First-principles data

PBE run on WGeSi, film with its surfaces parallel to the (100) planes, roughly 8 Å in thickness, outermost Ge sites occupied by Ta finished: electronic density of states near the Fermi level (within about 0.2 eV) = 0.686 states/eV per atom
PET-OMat-S (machine-learned potential) run on trigonal GeSi2C2Sn in P3m1, #156, Bi replacing Si (next to 4 C), 1 out of 8 finished: substitutional energy = 2.0 eV
PBE run on Fe3Ni2 in Fmmm finished: E_f = 0.0 eV per atom
vdW-DF-C09 run on orthorhombic RbBaI3 in Pnma, #62 finished: orientationally averaged effective hole mass (harmonic average) = 0.943 m0
PBE+D3(BJ) run on TaZrS4 in P2/m, sheet, 1 layer finished: work function Φ = 5.2 eV
PBEsol run on orthorhombic Zn3SeTe2 in Imm2, #44 finished: a = 4.196 Å, lattice parameter b = 12.58 Å, c lattice constant = 5.912 Å, ρ = 5.645 g/cm³, mean nearest-neighbour distance = 2.508 Å, min. internuclear distance = 2.445 Å
r2SCAN+D3(BJ) run on monoclinic In5GaSe6 in Cm, #8 finished: average electron effective mass = 0.12 m0
SevenNet-0 (machine-learned potential) run on rhombohedral Bi2ScTiO6 in R3, #146 finished: average volume per atom = 13 Å3/atom